Calculated properties

We ran r²SCAN molecular dynamics on the recoil ejection of HfF5 from the surface of rearranged form of amorphous HfO2 with F, then modified (O replaced by 2 F: 5.0 per nm²) (outward-normal kick to the whole HfF5 group incl. shared ligands, 2 Hf-F and 4 F-Hf bonds to the surface, Hf 1.82 Å below the highest atom, 1.19 nm² cell, 0 K, single trajectory at 7.741 eV recoil) (remark: may be off, as the trajectory didn't conserve energy well; a learned potential made the glass) and found that its gain in potential energy (at 401.03 fs) is 5.36 eV, its gain in potential energy (at 458.03 fs) is 5.55 eV and its gain in potential energy (at 542.03 fs) is 5.75 eV.